formula, space group, case, functional, remark, result
orthorhombic Hf2Nb2CN2, "Imm2, #44", "neutral point defect Vac_{N} (site 1 of 2), 35-atom simulation cell", PBEsol, -, density of states within about 0.4 eV of the Fermi level 0.418 states/eV per atom
Mg2Rh3Si, Cmmm, "neutral Mg vacancy (next to 6 Mg and 8 Rh), 36-atom cell, from the pure elements", PET-OMAD-S (machine-learned potential), -, formation energy 2.97 eV
tetragonal Nb5WMn4, "P4/mmm, #123", "(1 0 1) facet, film thickness 12.0 Å", HSE06, doubtful: it includes the strain energy of another functional's geometry, surface energy 1.92 J/m2
orthorhombic Ti2Ga, "Cmcm, #63", "point defect Hf_{Ti} (next to 6 Ga and 6 Ti), x_Hf = 6.25%", r2SCAN+SOC, -, density of states within about 0.4 eV of the Fermi level 0.921 states/eV per atom
trigonal CaY2Te3, "P-3m1, #164", "(11-20) facet, film thickness 4.4 Å", r2SCAN, doubtful: the gap is so narrow that the bands may be crossed or inverted, theoretical band gap 0.08 eV
hexagonal Bi2Ge3O9, "P63/m, #176", "point defect Ga_{Ge}, substitution level 1/6", PBEsol, -, substitution energy 1.53 eV
FeAu4, -, "(101)-oriented slab, around 8 Å thick, {551} surface in the parent cubic setting, substitutional Hg on the outermost Au sites", r2SCAN, -, magnetic moment 0.65 μB/atom
monoclinic NbCuTe2, "P21/m, #11", "(0 0 1) facet, film thickness 13.8 Å", PBEsol, -, work function 4.18 eV
Y4HfTiIr2Si4, I-42m, -, PBEsol, -, volume 19.2 Å³/atom
FeB-type TiSi, Pnma, "Pt substituting for Si, 1 in 16", r2SCAN, -, substitution energy 0.34 eV
tetragonal Ca2Pd3AgAs4, "P-4m2, #115", "neutral point defect As_{Ca}, 40-atom simulation cell", r2SCAN, -, density of states within about 0.4 eV of the Fermi level 0.339 states/eV per atom
triclinic Y6Sb2As3Te, "P-1, #2", "neutral point defect Sb_{As} (site 1 of 2), supercell size: 36 atoms, reference: pure elements", BEEF-vdW, doubtful: it includes the strain energy of another functional's geometry, formation energy 1.05 eV
tetragonal FeIr8, "I4/mmm, #139", -, MACE-MPA-0 (machine-learned potential), -, volume 14.2 Å³/atom
monoclinic CoNi2Se4, "C2/m, #12", "(0 0 1) facet, film thickness 15.9 Å", HSE06, doubtful: it includes the strain energy of another functional's geometry, surface energy 0.87 J/m2
CaF2, Fm-3m, "Ta substituting for Ca, 1 in 8", r2SCAN, -, lattice constant a 5.414 Å; mean distance from the doped site to its 8 nearest neighbours 2.297 Å; change in volume per atom -1.377 %
rhombohedral Au2GeSb, "R-3m, #166", "(11-20) facet, film thickness 7.9 Å", r2SCAN, -, mean distance to the nearest neighbour 2.660 Å; distance between the film's outermost nuclei 6.198 Å; shortest distance between two atoms 2.564 Å
cubic NbRhCo4, "F-43m, #216", "neutral point defect Vac_{Co}, supercell size: 24 atoms, reference: pure elements", PBEsol, -, formation energy 1.32 eV
Ti2Co, -, "(001)-oriented slab, around 10 Å thick, {100} surface in the parent cubic setting, substitutional V on the outermost Ti sites", r2SCAN, -, magnetic moment 0.96 μB/atom
trigonal In3Ga3N4As2, "P3m1, #156", -, r2SCAN, -, lattice constant a 3.583 Å; lattice constant c 18.32 Å
rhombohedral Ti3V3Pt2, "R32, #155", -, r2SCAN, -, volume 14.7 Å³/atom
vacancy-ordered double perovskite potassium hexachlorotitanate, -, "(1 1 1) facet, film thickness 11.2 Å", HSE06, -, surface energy 0.05 J/m2
orthorhombic Zr3MoRu2Si3, "Amm2, #38", -, MACE-MPA-0 (machine-learned potential), -, volume 16.3 Å³/atom
ScZr7, Immm, "neutral Zr vacancy (next to 2 Sc and 9 Zr), 24-atom cell", SOGGA, -, density of states within about 0.4 eV of the Fermi level 1.214 states/eV per atom
hexagonal BaAuSn, "P63/mmc, #194", "point defect Pb_{Sn}, substitution level 1/8", HSE06, -, density of states within about 0.4 eV of the Fermi level 0.746 states/eV per atom